- Ca6MnN5 (calcium manganese nitride) (space group P63/mcm): HSE06 calculated direct gap Eg^dir 2.37 eV
- (331) L21 AlCo2Ti surface: r²SCAN γ_surf 2.79 J m⁻²